Relaxed structures from a DFT study of interstitial C near the interface of Al2O3 on 4H-SiC(0001)

They can include metastable forms and reference structures, such as a clean host or a free molecule. Learned potentials proposed many of the starting structures, and made any amorphous part.

A periodic cell (Al50C76H4O81Si75, charge -1, net moment 1 μB), relaxed in r2SCAN:
286
Lattice="11.0974 0 0 -0.4268 11.0892 0 0.2194 0.2714 24.2736" pbc="T T T"
C 8.182 0.784 0.118
C 4.283 4.404 0.146
C 5.594 9.618 0.125
C 10.328 3.064 0.227
C 7.315 3.73 0.215
C 6.495 6.635 0.181
C 3.436 7.482 0.216
C 0.464 8.176 0.221
C 8.732 8.905 0.162
C 2.595 10.454 0.247
C 0.073 0.083 0.274
C 5.179 1.5 0.313
C 2.217 2.314 0.377
C 1.299 5.211 0.383
C 9.465 5.961 0.43
Si 4.739 6.156 0.713
Si 6.958 8.4 0.668
Si 6.486 0.244 0.797
Si 8.606 2.506 0.798
Si 5.608 3.253 0.848
Si 3.918 9.188 0.837
Si 9.017 10.669 0.834
Si 0.465 1.825 0.89
Si 7.728 5.439 0.901
Si 1.728 6.988 0.875
Si 0.886 9.883 0.876
Si 3.499 1.044 0.98
Si 2.648 4.031 1.003
Si 9.925 7.684 0.984
Si 10.709 4.723 1.061
C 7.043 8.466 2.515
C 4.727 6.21 2.625
C 6.468 0.278 2.72
C 8.599 2.51 2.73
C 3.881 9.178 2.694
C 9.047 10.668 2.733
C 3.485 1.027 2.828
C 0.501 1.796 2.78
C 5.603 3.27 2.758
C 2.627 4.006 2.848
C 7.727 5.465 2.789
C 1.764 6.947 2.781
C 9.905 7.696 2.833
C 0.923 9.915 2.766
C 10.719 4.728 2.89
Si 5.321 7.966 3.094
Si 7.329 10.144 3.345
Si 1.764 0.542 3.417
Si 9.878 1.295 3.39
Si 6.884 2.015 3.366
Si 3.918 2.764 3.436
Si 8.988 4.228 3.435
Si 6.002 5.032 3.398
Si 3.069 5.748 3.412
Si 8.161 7.205 3.385
Si 2.203 8.676 3.401
Si 10.307 9.434 3.411
Si 4.357 10.839 3.416
Si 0.916 3.499 3.465
Si 0.073 6.468 3.461
C 5.724 8.068 4.751
C 1.754 0.546 5.313
C 9.885 1.315 5.295
C 6.869 2.011 5.28
C 3.895 2.749 5.327
C 0.892 3.483 5.342
C 8.99 4.236 5.322
C 5.993 5.002 5.314
C 2.991 5.658 5.315
C 0.082 6.445 5.339
C 8.279 7.187 5.29
C 2.099 8.688 5.306
C 10.288 9.442 5.306
C 7.393 10.224 5.264
C 4.312 10.854 5.32
C 4.71 7.8 5.685
Si 7.059 8.48 5.831
Si 6.462 0.266 5.907
Si 3.466 1.024 5.938
Si 0.476 1.774 5.943
Si 8.57 2.512 5.925
Si 5.606 3.253 5.93
Si 2.588 3.96 5.948
Si 10.709 4.727 5.946
Si 7.722 5.501 5.919
Si 1.765 6.939 5.946
Si 9.925 7.694 5.933
Si 0.869 9.92 5.939
Si 9.041 10.694 5.922
Si 4.639 6.076 6.067
Si 3.723 9.217 6.059
C 6.434 0.278 7.803
C 3.448 1.034 7.833
C 0.467 1.764 7.834
C 8.56 2.508 7.821
C 5.598 3.247 7.829
C 2.599 3.977 7.845
C 10.707 4.725 7.834
C 7.725 5.479 7.809
C 1.752 6.939 7.843
C 9.867 7.701 7.816
C 6.849 8.419 7.756
C 0.888 9.905 7.838
C 8.998 10.656 7.813
C 4.71 6.147 7.934
C 3.82 9.197 7.934
Si 8.126 0.777 8.442
Si 5.166 1.518 8.439
Si 10.27 2.992 8.444
Si 9.429 5.98 8.446
Si 8.56 8.921 8.43
Si 2.174 2.261 8.468
Si 7.299 3.768 8.46
Si 4.305 4.443 8.509
Si 1.32 5.211 8.47
Si 6.439 6.692 8.453
Si 3.444 7.432 8.505
Si 0.468 8.173 8.468
Si 5.574 9.645 8.452
Si 2.57 10.426 8.521
Si 10.703 11.124 8.454
C 8.1 0.773 10.344
C 5.161 1.533 10.318
C 10.254 2.979 10.331
C 9.444 5.993 10.322
C 8.553 8.928 10.317
C 10.706 11.109 10.34
C 2.177 2.268 10.385
C 7.306 3.788 10.383
C 4.308 4.452 10.395
C 1.317 5.196 10.381
C 6.454 6.693 10.353
C 3.436 7.426 10.4
C 0.472 8.158 10.369
C 5.571 9.637 10.373
C 2.579 10.428 10.419
Si 0.452 1.752 10.921
Si 8.536 2.494 10.906
Si 5.611 3.245 10.95
Si 8.975 10.646 10.917
Si 6.389 0.275 10.99
Si 3.47 1.063 10.992
Si 2.601 3.987 10.982
Si 10.678 4.721 10.95
Si 7.775 5.531 11.041
Si 4.752 6.199 10.972
Si 1.733 6.908 10.995
Si 9.84 7.715 10.965
Si 6.857 8.41 11.006
Si 3.859 9.155 10.981
Si 0.881 9.879 10.983
H 0.474 1.706 12.397
O 10.582 4.674 12.536
H 4.736 6.174 12.466
O 6.164 0.321 12.623
O 8.417 2.438 12.571
O 5.607 3.185 12.624
O 9.73 7.895 12.623
O 6.899 8.277 12.608
O 3.739 9.245 12.64
O 0.853 9.678 12.63
O 9.052 10.732 12.555
O 3.626 1.162 12.671
O 2.744 4.007 12.666
O 8.006 5.684 12.68
O 1.806 6.859 12.663
Al 4.237 10.82 13.488
Al 4.001 2.906 13.586
Al 8.109 7.431 13.565
Al 9.553 1.064 13.746
Al 9.337 4.142 13.659
Al 1.989 8.486 13.699
Al 10.16 9.442 13.699
Al 6.9 2.379 13.774
Al 2.539 5.438 13.94
O 10.307 2.645 14.135
O 10.475 11.14 14.41
O 7.953 1.039 14.614
O 7.732 3.784 14.61
O 8.689 8.917 14.624
O 2.697 10.159 14.613
O 5.137 1.966 14.663
O 3.928 4.412 14.742
O 2.871 7.101 14.743
O 0.451 8.746 14.795
O 2.024 1.718 14.88
Al 1.089 11.092 14.872
Al 0.688 2.836 15.049
O 1.252 4.579 14.972
O 9.753 5.261 15.052
O 5.144 10.464 15.142
O 7.602 6.831 15.241
Al 7.931 5.155 15.743
Al 6.677 11.187 15.78
Al 0.123 5.518 15.989
Al 3.817 9.626 16.075
Al 8.13 8.392 16.224
Al 4.737 1.395 16.267
Al 4.439 4.417 16.425
Al 2.841 7.179 16.5
O 10.94 2.421 16.624
Al 0.363 8.625 16.618
O 0.578 10.7 16.61
O 0.978 6.901 16.653
O 6.229 4.401 16.766
O 4.528 8.011 16.828
O 6.397 1.388 16.905
O 2.313 8.901 16.86
O 7.358 10.02 16.894
O 3.466 11.135 17.032
O 4.051 2.797 17.145
O 9.687 8.452 17.158
O 8.888 5.097 17.323
O 3.252 5.551 17.275
Al 0.217 0.972 17.546
O 0.336 4.722 17.642
Al 6.837 2.96 17.701
O 7.277 7.452 17.714
Al 10.025 3.595 17.751
Al 1.906 10.468 17.855
O 8.518 2.653 18.089
Al 5.618 7.787 18.217
O 1.832 1.133 18.354
Al 1.868 5.193 18.412
Al 8.653 6.519 18.363
O 9.622 11.249 18.498
Al 3.268 2.139 18.584
O 0.578 9.077 18.588
Al 7.113 10.325 18.677
O 5.527 9.503 18.867
Al 9.897 9.119 18.982
O 10.626 2.629 19.219
O 2.37 3.582 19.201
Al 9.139 1.478 19.394
O 6.156 3.473 19.36
O 9.836 7.264 19.436
O 2.657 10.049 19.372
O 7.364 0.823 19.547
O 4.598 1.205 19.459
O 5.35 6.47 19.523
O 8.164 9.289 19.59
O 1.683 6.449 19.685
Al 4.291 10.486 19.655
O 8.134 5.539 19.762
Al 1.767 8.426 19.817
Al 6.474 5.132 19.941
Al 1.002 2.852 20.102
Al 5.91 2.057 20.457
O 3.393 8.155 20.547
O 10.209 9.787 20.816
Al 9.438 6.294 20.927
O 1.518 1.38 21.006
Al 4.408 6.914 21.082
O 9.619 1.2 21.194
O 0.673 4.182 21.187
Al 1.516 5.802 21.432
Al 8.571 9.206 21.376
O 4.532 10.337 21.411
Al 11.156 0.284 21.477
O 1.355 9.063 21.51
O 4.412 2.554 21.589
O 3.419 5.465 21.587
O 11.034 6.823 21.744
O 8.307 7.423 21.72
O 7.199 2.345 21.789
O 6.456 5.153 21.771
O 5.739 7.895 21.834
O 9.25 4.695 22.014
Al 3.029 9.341 22.006
O 7.317 10.367 21.951
Al 2.961 1.444 22.114
Al 8.271 0.959 22.382
Al 5.787 9.62 22.446
Al 7.655 3.962 22.526
Al 6.896 6.794 22.543
Al 3.933 4.053 22.608
Al 0.068 8.451 22.583
Al 10.845 4.2 22.744
O 3.482 7.986 23.05
O 9.494 9.191 23.038
O 2.743 10.957 22.985
O 0.427 0.436 23.123
O 2.596 2.813 23.17
O 1.24 5.248 23.223
H 5.367 1.768 23.493
H 9.724 6.274 23.615

A periodic cell (Al50C76H4O81Si75), relaxed in r2SCAN:
286
Lattice="11.0974 0 0 -0.4268 11.0892 0 0.2194 0.2714 24.2736" pbc="T T T"
C 8.178 0.797 0.114
C 5.59 9.63 0.134
C 10.325 3.078 0.225
C 7.314 3.743 0.213
C 4.285 4.434 0.166
C 6.497 6.65 0.185
C 3.435 7.506 0.235
C 0.459 8.196 0.208
C 8.724 8.919 0.174
C 2.587 10.481 0.24
C 0.067 0.1 0.271
C 5.175 1.521 0.315
C 2.215 2.338 0.377
C 1.296 5.23 0.38
C 9.463 5.974 0.427
Si 4.749 6.187 0.728
Si 6.952 8.409 0.674
Si 6.482 0.262 0.788
Si 8.604 2.518 0.791
Si 5.609 3.273 0.849
Si 3.907 9.217 0.832
Si 9.012 10.685 0.827
Si 0.461 1.843 0.885
Si 7.729 5.447 0.896
Si 1.722 7.006 0.866
Si 0.877 9.901 0.864
Si 3.492 1.07 0.975
Si 2.645 4.055 1.006
Si 9.928 7.696 0.972
Si 10.707 4.735 1.056
C 7.029 8.467 2.539
C 6.461 0.29 2.718
C 8.595 2.517 2.727
C 4.757 6.268 2.668
C 3.851 9.225 2.697
C 9.04 10.678 2.729
C 3.471 1.059 2.825
C 0.496 1.812 2.779
C 5.602 3.286 2.763
C 7.733 5.47 2.79
C 1.765 6.962 2.778
C 9.911 7.704 2.825
C 0.909 9.933 2.757
C 2.633 4.04 2.855
C 10.719 4.737 2.887
Si 5.283 8.067 3.081
Si 7.332 10.159 3.331
Si 1.752 0.559 3.413
Si 9.873 1.304 3.387
Si 6.883 2.024 3.366
Si 3.914 2.789 3.438
Si 8.993 4.227 3.435
Si 6.011 5.035 3.404
Si 3.081 5.781 3.423
Si 8.189 7.201 3.374
Si 2.171 8.693 3.391
Si 10.299 9.442 3.405
Si 4.334 10.887 3.405
Si 0.919 3.515 3.464
Si 0.076 6.47 3.459
C 5.666 8.106 4.8
C 7.335 10.153 5.25
C 1.738 0.549 5.308
C 9.864 1.291 5.293
C 6.862 1.993 5.28
C 3.895 2.76 5.327
C 0.902 3.491 5.343
C 8.999 4.212 5.323
C 6.011 5.003 5.326
C 3.034 5.708 5.333
C 0.086 6.432 5.337
C 8.298 7.142 5.283
C 2.035 8.693 5.29
C 10.261 9.43 5.299
C 4.28 10.857 5.305
C 4.684 7.809 5.673
Si 6.434 0.246 5.906
Si 3.447 1.034 5.936
Si 0.465 1.771 5.944
Si 8.564 2.493 5.931
Si 5.607 3.244 5.939
Si 7.744 5.465 5.935
Si 9.933 7.677 5.935
Si 7.095 8.389 5.869
Si 0.832 9.929 5.937
Si 9.008 10.662 5.916
Si 2.603 3.976 5.958
Si 10.711 4.717 5.952
Si 1.756 6.943 5.955
Si 3.64 9.225 6.002
Si 4.69 6.071 6.136
C 6.428 0.257 7.795
C 3.444 1.023 7.825
C 0.461 1.754 7.831
C 8.556 2.491 7.823
C 5.598 3.233 7.832
C 2.602 3.97 7.849
C 10.708 4.712 7.837
C 7.731 5.458 7.82
C 1.751 6.929 7.845
C 9.868 7.685 7.814
C 6.855 8.383 7.764
C 0.881 9.894 7.83
C 8.986 10.636 7.805
C 3.827 9.166 7.881
C 4.718 6.126 7.971
Si 8.12 0.76 8.444
Si 5.163 1.502 8.439
Si 8.565 8.903 8.439
Si 5.573 9.623 8.439
Si 2.169 2.25 8.469
Si 10.266 2.979 8.45
Si 7.3 3.748 8.473
Si 4.304 4.419 8.531
Si 1.319 5.199 8.478
Si 9.434 5.964 8.457
Si 6.451 6.664 8.485
Si 3.441 7.415 8.51
Si 0.465 8.161 8.471
Si 2.57 10.409 8.501
Si 10.696 11.113 8.451
C 8.098 0.756 10.341
C 5.16 1.517 10.313
C 10.252 2.965 10.333
C 9.445 5.98 10.328
C 8.553 8.913 10.319
C 10.703 11.094 10.334
C 2.176 2.252 10.382
C 7.304 3.772 10.39
C 4.306 4.434 10.409
C 1.318 5.181 10.383
C 6.457 6.674 10.371
C 3.436 7.413 10.398
C 0.47 8.143 10.365
C 5.568 9.615 10.357
C 2.583 10.406 10.396
Si 0.451 1.737 10.922
Si 8.535 2.477 10.913
Si 8.974 10.633 10.921
Si 6.386 0.255 10.984
Si 3.471 1.044 10.986
Si 5.61 3.226 10.962
Si 2.598 3.97 10.992
Si 10.678 4.707 10.956
Si 4.75 6.184 10.983
Si 1.731 6.895 10.998
Si 9.841 7.702 10.973
Si 6.857 8.396 11.011
Si 3.859 9.139 10.98
Si 0.882 9.864 10.976
Si 7.779 5.514 11.056
H 0.475 1.69 12.396
O 10.585 4.665 12.54
H 4.727 6.167 12.475
O 6.16 0.287 12.611
O 8.415 2.421 12.573
O 5.602 3.164 12.631
O 9.732 7.888 12.625
O 6.9 8.271 12.61
O 3.736 9.231 12.633
O 0.861 9.669 12.62
O 9.055 10.725 12.555
O 3.622 1.139 12.661
O 2.736 3.99 12.671
O 8.013 5.675 12.689
O 1.807 6.849 12.662
Al 4.24 10.804 13.49
Al 3.981 2.881 13.6
Al 8.111 7.431 13.574
Al 9.555 1.06 13.749
Al 9.342 4.144 13.67
Al 1.992 8.479 13.699
Al 10.167 9.438 13.703
Al 6.902 2.38 13.786
Al 2.542 5.429 13.946
O 10.309 2.642 14.137
O 10.488 11.14 14.401
O 7.952 1.034 14.613
O 7.736 3.781 14.613
O 8.694 8.917 14.624
O 2.703 10.157 14.609
O 5.135 1.945 14.662
O 3.928 4.401 14.742
O 2.875 7.096 14.741
O 0.455 8.739 14.79
O 2.041 1.73 14.861
Al 1.102 11.101 14.868
Al 0.693 2.837 15.048
O 1.252 4.58 14.974
O 9.754 5.263 15.057
O 5.152 10.446 15.138
O 7.604 6.832 15.245
Al 7.928 5.154 15.748
Al 6.677 11.18 15.779
Al 0.126 5.521 15.991
Al 3.824 9.623 16.075
Al 8.138 8.394 16.227
Al 4.74 1.396 16.274
Al 4.442 4.417 16.425
Al 2.846 7.178 16.499
O 10.953 2.419 16.625
Al 0.371 8.625 16.615
O 0.59 10.706 16.604
O 0.984 6.901 16.658
O 6.234 4.4 16.762
O 4.533 8.011 16.827
O 6.401 1.385 16.905
O 2.316 8.9 16.856
O 7.365 10.021 16.897
O 3.474 11.132 17.032
O 4.055 2.798 17.147
O 9.696 8.458 17.157
O 8.886 5.092 17.327
O 3.257 5.552 17.274
Al 0.227 0.97 17.548
O 0.336 4.724 17.644
Al 6.845 2.959 17.695
Al 10.029 3.593 17.749
O 7.287 7.456 17.717
Al 1.914 10.469 17.853
O 8.525 2.644 18.08
Al 5.626 7.791 18.21
O 1.84 1.133 18.359
Al 1.87 5.199 18.407
Al 8.659 6.516 18.363
O 9.64 11.245 18.511
Al 3.27 2.146 18.587
O 0.583 9.087 18.592
Al 7.117 10.328 18.678
O 5.534 9.503 18.872
Al 9.902 9.12 18.978
O 10.627 2.633 19.223
O 2.373 3.589 19.202
Al 9.145 1.479 19.391
O 6.166 3.475 19.356
O 9.838 7.269 19.434
O 2.672 10.045 19.366
O 4.598 1.213 19.468
O 5.358 6.47 19.514
O 7.366 0.827 19.552
O 8.173 9.302 19.595
O 1.689 6.458 19.683
Al 4.299 10.494 19.652
O 8.14 5.542 19.768
Al 1.777 8.433 19.815
Al 6.481 5.132 19.935
Al 1.004 2.862 20.1
Al 5.918 2.062 20.453
O 3.394 8.156 20.562
Al 9.442 6.303 20.925
O 10.217 9.769 20.85
O 1.523 1.392 21.012
Al 4.42 6.913 21.059
O 9.622 1.195 21.192
O 0.677 4.194 21.187
Al 1.517 5.816 21.427
Al 8.562 9.21 21.378
O 4.53 10.346 21.413
Al 11.162 0.289 21.472
O 1.365 9.083 21.508
O 4.422 2.574 21.596
O 3.424 5.483 21.595
O 11.036 6.839 21.743
O 8.308 7.428 21.723
O 7.204 2.352 21.791
O 6.453 5.157 21.772
O 5.738 7.896 21.834
O 9.252 4.704 22.018
Al 3.034 9.351 22.004
O 7.309 10.37 21.957
Al 2.972 1.466 22.11
Al 8.271 0.963 22.372
Al 5.78 9.621 22.446
Al 7.659 3.969 22.52
Al 6.896 6.797 22.54
Al 3.943 4.076 22.611
Al 0.052 8.485 22.553
Al 10.848 4.211 22.737
O 2.747 10.979 22.991
O 0.419 0.443 23.122
O 3.499 8.027 23.076
O 9.472 9.2 23.053
O 2.606 2.835 23.175
O 1.239 5.26 23.224
H 5.365 1.794 23.495
H 9.725 6.283 23.612

A periodic cell (Al50C76H4O81Si75, net moment 2 μB), relaxed in r2SCAN:
286
Lattice="11.0974 0 0 -0.4268 11.0892 0 0.2194 0.2714 24.2736" pbc="T T T"
C 8.173 0.765 0.128
C 6.518 6.619 0.122
C 10.324 3.049 0.227
C 7.315 3.71 0.212
Si 4.692 6.133 0.238
C 0.434 8.166 0.216
C 5.584 9.592 0.161
C 0.056 0.057 0.293
C 5.176 1.474 0.319
C 8.671 8.876 0.264
C 2.585 10.428 0.263
C 2.212 2.307 0.372
C 1.295 5.197 0.381
C 9.453 5.941 0.446
Si 6.482 0.226 0.807
Si 8.604 2.489 0.798
Si 5.604 3.241 0.81
Si 1.734 6.972 0.837
Si 6.873 8.353 0.773
Si 3.923 9.115 0.836
Si 0.459 1.81 0.89
Si 7.712 5.412 0.896
Si 0.871 9.857 0.882
Si 8.997 10.648 0.856
Si 3.489 1.032 0.968
Si 2.672 4.041 0.978
Si 9.909 7.663 0.998
Si 10.708 4.706 1.062
C 4.341 6.225 1.924
C 6.466 0.262 2.731
C 8.598 2.493 2.737
C 5.596 3.259 2.75
C 6.894 8.399 2.723
C 3.471 1.027 2.821
C 0.491 1.774 2.787
C 7.725 5.442 2.802
C 1.755 6.943 2.784
C 3.891 9.14 2.756
C 0.918 9.894 2.781
C 9.023 10.638 2.761
C 2.635 3.997 2.85
C 10.725 4.713 2.896
C 9.874 7.678 2.856
C 4.802 6.209 3.205
Si 1.757 0.528 3.424
Si 9.868 1.274 3.405
Si 6.887 1.998 3.369
Si 3.916 2.761 3.45
Si 9.004 4.208 3.444
Si 8.153 7.174 3.43
Si 2.189 8.657 3.426
Si 10.301 9.412 3.428
Si 7.32 10.132 3.385
Si 4.334 10.87 3.404
Si 0.919 3.479 3.468
Si 6.082 4.912 3.525
Si 2.995 5.715 3.516
Si 0.058 6.457 3.472
Si 5.212 7.993 3.502
C 1.762 0.531 5.318
C 9.872 1.278 5.309
C 6.882 2.003 5.288
C 3.907 2.757 5.34
C 0.916 3.483 5.35
C 9.013 4.223 5.336
C 8.153 7.186 5.33
C 2.196 8.662 5.329
C 10.302 9.416 5.32
C 7.317 10.138 5.295
C 4.323 10.881 5.305
C 6.051 4.948 5.394
C 3.012 5.708 5.401
C 0.056 6.452 5.355
C 5.19 7.968 5.383
Si 6.46 0.278 5.927
Si 3.471 1.025 5.943
Si 8.582 2.499 5.944
Si 9.017 10.643 5.937
Si 0.482 1.759 5.953
Si 5.618 3.23 5.974
Si 2.616 3.977 5.985
Si 10.726 4.719 5.964
Si 7.749 5.461 5.981
Si 4.751 6.208 5.974
Si 1.753 6.947 5.994
Si 9.867 7.689 5.952
Si 6.894 8.431 5.979
Si 3.894 9.173 5.979
Si 0.913 9.895 5.951
C 6.449 0.278 7.819
C 3.469 1.026 7.832
C 0.486 1.761 7.839
C 8.577 2.503 7.835
C 10.727 4.721 7.849
C 9.872 7.695 7.832
C 0.914 9.892 7.839
C 9.012 10.644 7.825
C 5.616 3.243 7.853
C 2.622 3.979 7.864
C 7.752 5.474 7.854
C 4.756 6.209 7.861
C 1.761 6.943 7.872
C 6.887 8.424 7.859
C 3.888 9.167 7.866
Si 8.145 0.774 8.46
Si 5.18 1.518 8.46
Si 2.197 2.256 8.479
Si 10.29 2.988 8.46
Si 7.32 3.761 8.489
Si 4.333 4.478 8.48
Si 1.337 5.21 8.49
Si 9.453 5.976 8.48
Si 6.47 6.694 8.499
Si 3.47 7.438 8.497
Si 0.478 8.169 8.486
Si 8.589 8.921 8.477
Si 5.602 9.649 8.496
Si 2.611 10.402 8.488
Si 10.727 11.12 8.458
C 5.179 1.536 10.33
C 10.275 2.978 10.344
C 9.467 5.994 10.348
C 10.73 11.108 10.343
C 8.121 0.771 10.357
C 2.201 2.267 10.388
C 7.327 3.785 10.401
C 4.332 4.476 10.372
C 1.336 5.197 10.39
C 6.473 6.69 10.385
C 3.462 7.433 10.394
C 0.487 8.157 10.38
C 8.581 8.929 10.353
C 5.589 9.643 10.402
C 2.611 10.415 10.392
Si 0.477 1.752 10.932
Si 8.557 2.492 10.922
Si 9 10.65 10.937
Si 6.409 0.283 11.012
Si 3.49 1.055 10.992
Si 5.625 3.255 10.954
Si 2.627 3.992 10.978
Si 10.701 4.72 10.969
Si 4.768 6.207 10.989
Si 1.755 6.911 10.998
Si 9.865 7.715 10.997
Si 6.88 8.413 11.032
Si 3.879 9.156 10.996
Si 0.908 9.878 10.982
Si 7.798 5.528 11.066
H 0.502 1.704 12.406
H 4.732 6.177 12.48
O 6.182 0.337 12.642
O 8.429 2.436 12.582
O 5.608 3.195 12.625
O 10.607 4.674 12.552
O 6.916 8.276 12.63
O 3.749 9.252 12.65
O 0.885 9.689 12.629
O 9.074 10.742 12.57
O 3.632 1.15 12.669
O 2.767 4.014 12.658
O 8.033 5.681 12.701
O 1.832 6.867 12.663
O 9.756 7.896 12.65
Al 4.248 10.831 13.505
Al 4.003 2.912 13.593
Al 8.13 7.438 13.588
Al 9.349 4.156 13.67
Al 2.005 8.5 13.707
Al 10.172 9.456 13.718
Al 9.565 1.077 13.763
Al 6.907 2.381 13.779
Al 2.55 5.451 13.944
O 10.319 2.657 14.141
O 10.492 11.154 14.421
O 7.964 1.049 14.624
O 7.739 3.788 14.613
O 8.7 8.93 14.634
O 2.709 10.166 14.63
O 5.138 1.966 14.662
O 3.935 4.426 14.742
O 2.872 7.116 14.753
O 0.467 8.768 14.804
O 2.042 1.735 14.88
Al 1.105 11.107 14.883
O 1.262 4.593 14.975
Al 0.7 2.849 15.056
O 9.758 5.281 15.053
O 5.149 10.475 15.157
O 7.606 6.844 15.253
Al 7.928 5.162 15.741
Al 6.682 11.201 15.788
Al 0.13 5.534 15.988
Al 3.823 9.636 16.092
Al 8.133 8.408 16.232
Al 4.738 1.405 16.271
Al 4.441 4.435 16.426
Al 2.843 7.192 16.51
O 10.941 2.43 16.626
Al 0.367 8.646 16.627
O 0.589 10.721 16.621
O 0.979 6.92 16.66
O 6.232 4.418 16.765
O 4.535 8.018 16.822
O 6.399 1.401 16.907
O 2.322 8.915 16.906
O 7.371 10.039 16.9
O 3.469 11.146 17.049
O 4.051 2.816 17.137
O 9.689 8.475 17.159
O 8.886 5.095 17.315
O 3.252 5.565 17.283
Al 0.217 0.988 17.554
O 0.335 4.732 17.64
Al 6.84 2.974 17.693
Al 10.022 3.604 17.747
O 7.283 7.469 17.723
Al 1.904 10.503 17.877
O 8.518 2.652 18.081
Al 5.618 7.797 18.214
O 1.827 1.178 18.359
Al 1.864 5.201 18.415
Al 8.652 6.514 18.353
O 9.646 11.256 18.536
Al 3.279 2.165 18.581
O 0.562 9.102 18.592
Al 7.11 10.343 18.676
O 5.527 9.521 18.851
Al 9.882 9.113 18.98
O 10.613 2.647 19.227
O 2.375 3.599 19.214
O 4.622 1.219 19.415
Al 9.138 1.493 19.398
O 6.159 3.476 19.358
O 9.837 7.266 19.416
O 2.61 10.148 19.435
O 5.365 6.477 19.519
O 7.362 0.839 19.555
O 8.167 9.324 19.6
Al 4.284 10.505 19.62
O 8.149 5.52 19.747
O 1.657 6.46 19.687
Al 1.747 8.415 19.776
Al 6.483 5.134 19.93
Al 1 2.852 20.093
Al 5.923 2.04 20.429
O 3.422 8.198 20.39
Al 9.441 6.289 20.904
O 10.184 9.746 20.921
O 1.477 1.371 21.02
Al 4.364 6.942 21.029
O 9.597 1.199 21.207
O 0.67 4.184 21.186
Al 1.482 5.824 21.433
O 1.327 9.04 21.447
Al 8.522 9.213 21.395
O 4.529 10.369 21.39
Al 11.125 0.288 21.486
O 4.361 2.511 21.55
O 3.395 5.487 21.564
O 8.284 7.429 21.635
O 7.175 2.342 21.798
O 6.475 5.157 21.757
O 11.002 6.827 21.753
O 5.68 7.882 21.871
Al 2.984 9.427 21.868
O 9.245 4.692 22.017
O 7.268 10.373 21.961
Al 2.931 1.419 22.109
Al 8.245 0.957 22.387
Al 3.864 4.001 22.513
Al 7.65 3.961 22.516
Al 6.917 6.8 22.483
Al 0.007 8.5 22.543
Al 5.745 9.619 22.46
Al 10.839 4.192 22.738
O 3.323 8.072 22.888
O 2.729 10.947 22.996
O 0.386 0.325 23.138
O 9.367 9.12 23.114
O 2.536 2.782 23.157
O 1.233 5.241 23.223
H 5.364 1.744 23.497
H 9.721 6.263 23.631
C 3.607 7.754 24.248
C 4.5 4.589 24.262
